DFT results

According to r²SCAN, the (100) surface of Y5NiSe4 in I4/m (8.9 Å film) (remark: doubtful: the average over energy may be far from the value at the Fermi level itself, and can even change the other way) has a density of states within about 0.2 eV of the Fermi level of 0.661 states/eV per atom. At the HSE level, Zr3W3N4 in C2 shows a density of states within about 0.2 eV of the Fermi level of 0.344 states/eV per atom. According to TM, the (100) surface plane of tetragonal Cu2NiTi in P4/nmm (9.2 Å thick layer) has a density of states within about 0.2 eV of the Fermi level of 0.711 states/eV per atom. According to GGA-PBEsol, hexagonal CuGaLa in P-62m has a density of states within about 0.2 eV of the Fermi level of 0.534 states/eV per atom, a shear modulus (Hill average) of 33.58 GPa, a Young's modulus (Hill average) of 87.81 GPa, an elastic constant C11 of 102.1 GPa, an elastic constant C12 of 47.38 GPa and an elastic constant C13 of 67.94 GPa. At the PBEsol+D3(BJ)+SOC level, trigonal AgBa2 in P-3m1 shows a density of states within about 0.2 eV of the Fermi level of 1.031 states/eV per atom. At the r²SCAN level, the (11-20) surface plane of rhombohedral chromium gallium carbide (Cr2GaC) in R3m (4.2 Å thick layer) shows a density of states within about 0.2 eV of the Fermi level of 0.483 states/eV per atom, a spin polarisation near the Fermi level of 36.46 % and a largest spin moment on one atom of 2.526 μB. At the LDA level, a slab cut parallel to the (111) plane of Pb3Yb (about 8 Å thick, with indium in place of the outermost lead) (remark: doubtful) shows a density of states within about 0.2 eV of the Fermi level of 0.609 states/eV per atom. At the r²SCAN level, tetragonal HfInSc2 in P4/mmm shows a density of states within about 0.2 eV of the Fermi level of 0.881 states/eV per atom and a mean Fermi velocity of 3.432 10⁵ m/s. At the HSE level, a (100) film of Ti6RuFe (about 11 Å thick ({110} on the underlying tetragonal axes), with Ni for the outermost Fe) shows a density of states within about 0.2 eV of the Fermi level of 0.764 states/eV per atom. According to LDA, tetragonal HfSiTa in P4/nmm has a density of states within about 0.2 eV of the Fermi level of 0.411 states/eV per atom. At the r²SCAN level, cubic RuSnTiV in F-43m shows a density of states within about 0.2 eV of the Fermi level of 0.097 states/eV per atom, a spin polarisation near the Fermi level of -75.32 % and a largest spin moment on one atom of 2.536 μB. At the WC level, tetragonal AuRu2Ti3 in P4/mmm shows a density of states within about 0.2 eV of the Fermi level of 0.794 states/eV per atom. According to LDA, the (100) surface of TiCoGe2 in P4/nmm (9.2 Å film) has a density of states within about 0.2 eV of the Fermi level of 0.636 states/eV per atom. At the GGA-PBEsol level, the (010) surface of RhAsTe in P21/c (12.3 Å film) shows a density of states within about 0.2 eV of the Fermi level of 0.341 states/eV per atom. According to r2SCAN+rVV10, the (100) surface plane of tetragonal PdRh3 in I4/mmm (3.8 Å thick layer) has a density of states within about 0.2 eV of the Fermi level of 2.175 states/eV per atom. According to HSEsol, a slab cut parallel to the (100) plane of NbPd (~9 Å thick, indexed on the ordered crystal's axes, outermost Nb replaced by V) has a density of states within about 0.2 eV of the Fermi level of 0.454 states/eV per atom, a spin polarisation near the Fermi level of 23.98 % and a largest spin moment on one atom of 2.079 μB.